{"formula": "La3Cu3Sb4", "sg": "I-43d", "xc": "PBEsol", "volume [Å^3/atom]": 23.1}